Calculated properties

compound, case, functional, remark, result
bare TiN(100), "reaction [C6H13S]* + MoO2Cl2 → Cl* + [C6H13S]MoO2Cl at a full inhibitor layer of hexanethiol (bound by HexSH → C6H13S* + ½ H2; 5.6 per nm²), 1.78 nm² cell, gas at 10 Pa", transition-state theory on r²SCAN+rVV10, "not checked against measurements; from a constrained structure, not a true saddle; its electronic state is in doubt; other bonds change too; the top may be a constrained point on the way into the layer; with estimated vibrations", "log₁₀ of the net reaction rate per surface site (s⁻¹) at 250 °C, side reactions ignored -16.8; log₁₀ of the net reaction rate per surface site (s⁻¹) at 400 °C, side reactions ignored -13.2; log₁₀ of the net reaction rate per surface site (s⁻¹) at 550 °C, side reactions ignored -10.8"
clean a-Al₂O₃ surface, "reaction Hf(NMe2)4 → Hf(NMe2)3* + NMe2* (Hf(NMe2)4 = tetrakis(dimethylamido)hafnium) at a full inhibitor layer of (dimethylamino)trimethylsilane (bound by SiMe3(NMe2) → SiC4H12N* + CH3*; 0.9 per nm²), 1.11 nm² cell, gas at 10 Pa", transition-state theory on rev-vdW-DF2//r²SCAN+rVV10, "not checked against measurements; an unconfirmed saddle; one patch of a glass that a learned potential made; the product can fall back, so it assumes a further step that takes 1 s; with estimated vibrations", "log₁₀ of the net reaction rate per surface site (s⁻¹) at 150 °C, side reactions ignored -17.0; log₁₀ of the net reaction rate per surface site (s⁻¹) at 250 °C, side reactions ignored -17.5; log₁₀ of the net reaction rate per surface site (s⁻¹) at 350 °C, side reactions ignored -17.8"
methylated a-SiO₂ (SiOCH model) with 2.8 Si-CH₃ and 1.4 OH per nm², "reaction O-H* + Ru(dmpd)2 → O-Ru(dmpd)* + Hdmpd (Ru(dmpd)2 = bis(2,4-dimethylpentadienyl)ruthenium), 1.45 nm² cell, gas at 10 Pa", transition-state theory on optB88-vdW//r²SCAN+rVV10, r2SCAN+rVV10 missed its lab check on sticking probabilities; one patch of a glass that a learned potential made; the saddle may be that of another motion; the slab may have a lower form, "log₁₀ of the net reaction rate per surface site (s⁻¹) at 150 °C, side reactions ignored -3.5; log₁₀ of the net reaction rate per surface site (s⁻¹) at 250 °C, side reactions ignored -2.9; log₁₀ of the net reaction rate per surface site (s⁻¹) at 350 °C, side reactions ignored -2.5; log₁₀ of the net reaction rate per surface site (s⁻¹) at 450 °C, side reactions ignored -2.2"
bare W(110), "reaction Ru(EtCp)2 → Ru(EtCp)* + EtCp* (Ru(EtCp)2 = bis(ethylcyclopentadienyl)ruthenium) at a full inhibitor layer of butylphosphonic acid (bound by BuPO3H2 → PC4H10O3* + ½ H2; 5.4 per nm²), less one molecule per cell,, 1.48 nm² cell, gas at 10 Pa", transition-state theory on rev-vdW-DF2//r²SCAN+rVV10, "not checked against measurements; from a constrained structure, not a true saddle; the final products' energy is unknown; the inhibitors move aside, over an unknown barrier; the reference layer relaxed to a lower form; with estimated vibrations", "log₁₀ of the net reaction rate per surface site (s⁻¹) at 150 °C, side reactions ignored -110.1; log₁₀ of the net reaction rate per surface site (s⁻¹) at 250 °C, side reactions ignored -89.4; log₁₀ of the net reaction rate per surface site (s⁻¹) at 350 °C, side reactions ignored -75.3"
"Si(110), with one H on each top Si atom", "reaction Si-H* + BCl3 → Si-Cl* + BHCl2, 1.25 nm² cell, gas at 10 Pa", transition-state theory on r²SCAN+rVV10, this method missed its lab check on sticking probabilities, "log₁₀ of the net reaction rate per surface site (s⁻¹) at 150 °C, side reactions ignored -9.6; log₁₀ of the net reaction rate per surface site (s⁻¹) at 250 °C, side reactions ignored -7.7; log₁₀ of the net reaction rate per surface site (s⁻¹) at 350 °C, side reactions ignored -6.4; log₁₀ of the net reaction rate per surface site (s⁻¹) at 450 °C, side reactions ignored -5.5"
"disordered RuO2 layer on Ru(0001), with 3.8 OH per nm² (a model of ruthenium's native oxide)", "reaction O-H* + Ru(tmm)(CO)3 → O-Ru(CO)3(tmm·H)* (Ru(tmm)(CO)3 = tricarbonyl(trimethylenemethane)ruthenium) at a full inhibitor layer of acetic acid (bound by AcOH + OH* → C2H3O2* + H2O; 3.8 per nm²), less one molecule per cell,, 1.57 nm² cell, gas at 10 Pa", transition-state theory on rev-vdW-DF2//r²SCAN+rVV10, "not checked against measurements; its electronic state is in doubt; one patch of a glass that a learned potential made; other bonds change too; the product can fall back, so it assumes a further step that takes 1 s; the reference layer relaxed to a lower form; with estimated vibrations", "log₁₀ of the net reaction rate per surface site (s⁻¹) at 150 °C, side reactions ignored -15.7; log₁₀ of the net reaction rate per surface site (s⁻¹) at 250 °C, side reactions ignored -15.4; log₁₀ of the net reaction rate per surface site (s⁻¹) at 350 °C, side reactions ignored -15.2"
a-Si₃N₄ with an areal density of 4.3 per nm² for NH₂ and 4.3 per nm² for NH, "reaction N-H* + Ru(tmm)(CO)3 → N-Ru(CO)3(tmm·H)* (Ru(tmm)(CO)3 = tricarbonyl(trimethylenemethane)ruthenium), 1.16 nm² cell, gas at 10 Pa", transition-state theory on r²SCAN+rVV10, "this method missed its lab check on sticking probabilities; its edge-sharing tetrahedra may be unusually reactive; one patch of a glass that a learned potential made; the adsorbed and transition states count from slightly different forms of the surface; the product can fall back, so it assumes a further step that takes 1 s; the reference surface relaxed to a lower form; the saddle may be that of another motion; the slab has a lower form; with estimated vibrations", "log₁₀ of the net reaction rate per surface site (s⁻¹) at 150 °C, side reactions ignored -9.6; log₁₀ of the net reaction rate per surface site (s⁻¹) at 250 °C, side reactions ignored -10.4; log₁₀ of the net reaction rate per surface site (s⁻¹) at 350 °C, side reactions ignored -10.9; log₁₀ of the net reaction rate per surface site (s⁻¹) at 450 °C, side reactions ignored -11.2"
w-CoO(0001) with a bridging OH density of 5.7 × 10¹⁴ cm⁻² (Co native oxide model), "reaction [C6H6N]* + Ru(EtCp)2 → EtCp* + [C6H6N]Ru(EtCp) (Ru(EtCp)2 = bis(ethylcyclopentadienyl)ruthenium) at a full inhibitor layer of aniline (bound by aniline + OH* → C6H6N* + H2O; 3.6 per nm²), less one molecule per cell,, 1.40 nm² cell, gas at 10 Pa", transition-state theory on rev-vdW-DF2//r²SCAN+rVV10, "not checked against measurements; from a constrained structure, not a true saddle; this method nearly closes the oxide's gap; with estimated vibrations", "log₁₀ of the net reaction rate per surface site (s⁻¹) at 150 °C, side reactions ignored -31.0; log₁₀ of the net reaction rate per surface site (s⁻¹) at 250 °C, side reactions ignored -24.5; log₁₀ of the net reaction rate per surface site (s⁻¹) at 350 °C, side reactions ignored -20.2"